First-principles data

Task: estimate the r2SCAN+rVV10 result for a film of Hf₃Al₃C₅(0001) (P6₃/mmc) on Ru(0001) (P6₃/mmc).
Answer: work per unit area to separate the interface into two free surfaces 4.08 J/m^2, shortest interfacial contact distance 2.45 angstrom and contact potential difference V_CPD -1.40 eV

Q: What does r2SCAN+rVV10 give for a film of K₃As(101̄0) (P6₃/mmc) on Tl₂PtCl₆(111) (Fm3̄m)?
A: The work per unit area to separate the interface into two free surfaces is 0.864 J/m^2, the shortest interfacial contact distance is 2.94 angstrom and the interface dipole potential step ΔV is -3.17 eV.

Q: What does r2SCAN+rVV10 give for a film of RbF(100) (Fm3̄m) on RbCaF₃(100) (Pm3̄m)?
A: The work per unit area to separate the interface into two free surfaces is 0.506 J/m^2, the shortest interfacial contact distance is 2.40 angstrom and the interface dipole potential step ΔV is -0.712 eV.

Task: estimate the r2SCAN+rVV10 result for a film of Ti₅Te₄(110) (I4/m) on SnS₂(0001) (P3̄m1) (remark: this method failed a lab check: work of separation).
Answer: work per unit area to separate the interface into two free surfaces 0.490 J/m^2

Task: estimate the r2SCAN+rVV10 result for a film of ZnSe(100) (F4̄3m) on BaSiO₃(001) (P2₁2₁2₁).
Answer: work per unit area to separate the interface into two free surfaces 0.819 J/m^2, shortest interfacial contact distance 1.94 angstrom and interface dipole potential step ΔV 2.21 eV

Q: What does r2SCAN+rVV10 give for a film of MoO₂(100) (P4₂/mnm) on AlN(112̄0) (P6₃mc) (remark: this method failed a lab check: work of separation)?
A: The work per unit area to separate the interface into two free surfaces is 1.97 J/m^2.

Task: estimate the r2SCAN+rVV10 result for a film of LaAsTe(001) (Pnma) on NaCl(110) (Fm3̄m).
Answer: work per unit area to separate the interface into two free surfaces 0.423 J/m^2, shortest interfacial contact distance 2.94 angstrom and interface dipole potential step ΔV 0.633 eV

Task: estimate the r2SCAN+rVV10 result for Pm-3m CsBr(110) on I-42d CuGaS2(110).
Answer: work per unit area to separate the interface into two free surfaces 0.374 J/m^2, shortest interfacial contact distance 2.50 angstrom and interface dipole potential step ΔV -2.14 eV